DFT results

compound  space group  functional  ΔHf [eV atom⁻¹]
Ni12P5  I4/m  r²SCAN  -0.5